Simulation summary

Q: What does r2SCAN give for a neutral Sr-site vacancy (12-fold site) in Sr3Mg2Au4Ga2 (P-3m1) (33-atom cell, from the pure elements)?
A: The formation energy is 3.18 eV.

Task: estimate the PET-MAD-S 1.6 (machine-learned potential) result for a neutral Ta vacancy in Ta2Mo3 (R-3m) (35-atom cell, Ta-rich).
Answer: formation energy 4.08 eV

Task: estimate the PET-MAD-S 1.6 (machine-learned potential) result for a neutral Cu-site vacancy in LaCu2GaGe (I4mm) (25-atom cell, from the pure elements).
Answer: formation energy 0.88 eV

Task: estimate the optB88-vdW result for a neutral Ge-site vacancy (next to 2 Si and 2 Sn) in Sn5Ge4Si3 (Pm) (24-atom cell, from the pure elements) (remark: doubtful).
Answer: formation energy 1.08 eV